First-principles data

When half-Heusler MgCuBi is calculated with GGA-PBEsol, the DOS within ~0.2 eV of EF is 0.188 states/eV per atom, the average band velocity magnitude at EF is 8.050 10⁵ m/s, the Drude ħω_p (rms average over x, y and z) is 3.863 eV and the orientationally averaged ρλ figure of merit is 27.09 10⁻¹⁶ Ω m².